Compound; System; Theory; Remark; Energy of the highest point on the proposed path relative to the reactants adsorbed separately [eV]
RuCl2(CO)3* + Al* → RuCl(CO)3* + AlCl* on RuAl(100) (Al termination, precovered with 14.9 Al per nm²); cell cross-section 1.61 nm^2; RPBE//rev-vdW-DF2; "the surface itself rearranges; it may split as it lands; the layer is metastable; no saddle was found on the path"; 0.34